Calculations on As on N's site next to Mn on Ga's site in wurtzite GaN (P63mc) (charge -1, spin 5/2, about C3v symmetry, nucleus: Ga with 4 N at 1.90 to 1.96 Å, 3.23 Å from the atom with the most spin, mean of 6 alike) with DD-PBE0 on HSE06 geometries (remark: the isotropic part lacks core polarization) yield an isotropic hyperfine parameter a(⁶⁹Ga) of 13.3 MHz and a Ga-69 dipolar hyperfine constant A$_{dip}$ (A∥ = A$_{iso}$ + 2A_dip) of 0.67 MHz.
Calculations on $\mathrm{Ti_{Ga}}$-$\mathrm{H_{i}}$ in monoclinic Ga$_{2}$O$_{3}$ (charge +1, spin 1/2, on the Ga site with 6 O at a mean 2.00 Å, about C1 symmetry, nucleus: Ga with 6 O at 1.93 to 2.09 Å, 3.04 Å from the atom with the most spin) with r²SCAN on HSE06 geometries (remark: the isotropic part lacks core polarization; in a test radical the isotropic part was over 25% off the all-electron value) yield an isotropic hyperfine parameter a(⁶⁹Ga) of 197 MHz and a Ga-69 dipolar hyperfine constant A$_{dip}$ (A∥ = A$_{iso}$ + 2A_dip) of 1.49 MHz.